First-principles data

* P213 CoSi(100) on Fm-3m Tl2PtCl6(100): r2SCAN+rVV10 smallest cross-interface atomic separation 2.22 Å, dipole-induced potential shift at the interface -0.43 eV
* Li2CN2(101) (I4/mmm)/BaTiO3(110) (P4mm) stack: r2SCAN+rVV10 ideal work of separation (W_sep) 0.69 J/m², smallest cross-interface atomic separation 1.81 Å, dipole-induced potential shift at the interface -0.97 eV
* Nd2O2Te(102) (I4/mmm)/SiS2(010) (Ibam) stack: r2SCAN+rVV10 ideal work of separation (W_sep) 0.33 J/m², smallest cross-interface atomic separation 3.08 Å, dipole-induced potential shift at the interface -0.09 eV
* film of crystalline Nb3MoC4 on a-HfSiO4, with 2 interfacial O atoms per nm²: r2SCAN with HSE06 band edges (remark: a learned potential made the glass; doubtful) Schottky barrier Φp 3.022 eV
* film of Cd on ZnTe(001): r2SCAN interfacial energy 0.23 J/m²
* P21/c Ba2TiO4(001) on R-3m NaHoS2(10-14): r2SCAN+rVV10 with HSE06 band edges (remark: 4f levels left out) hole barrier from the film into the substrate -1.68 eV, electron barrier from the substrate into the film 0.97 eV
* CaF2(111) (Fm-3m) on MoS2(0001) (P63/mmc): r2SCAN+rVV10 with HSE06 band edges hole barrier from the film into the substrate -4.16 eV, electron barrier from the substrate into the film 3.88 eV
* Zr3GeO8(103) (I-42m)/NiAl(110) (Pm-3m) stack: r2SCAN+rVV10 (remark: an idealized interface; this method failed its lab check) frozen-ion A/C of the interface 0.4 m²/F, clamped-ion EOT penalty 0.1 Å